ordered Ta₀.₂₅Nb₀.₇₅Co₂ (space group Imm2) | DFT (r2SCAN) (remark: doubtful) | energy of formation -0.10 eV per atom